{"compound": "HfSiO4", "space_group": "I41/amd", "system": "F on O's site next to Ti on Hf's site, charge +1, Cs symmetry, atom: the defect's F, with 1 Si and 1 Hf as neighbours", "method": "DFT (r2SCAN)", "Si-F-Hf angle [°]": 163}